DFT results

compound; case; theory; remark; initial-state Bader charge of Hf (no core hole) [e]; Bader atomic charge q(Hf) in the core-hole final state, hole charge counted [e]; initial-state Hf 4f7/2 CLS range over like atoms (max − min) [eV]
hydroxylated monoclinic HfO2(-111), with 2.3 terminal OH and 2.3 bridging OH per nm²; "surface Hf atom (bonded to 6 O, and to Cl of the adsorbate; 1.9 Å below the adsorbate-free surface's top heavy atom; one of 2 alike) beside the adsorbed product of the step O-MoCl4* + H2O → O-MoCl3(OH)* + HCl (earlier: MoCl5 binds at O-H and loses Cl as HCl), coverage 0.76 per nm²"; r2SCAN on r2SCAN+rVV10 geometries; the product may have lower forms; 2.62; 2.75; 0.16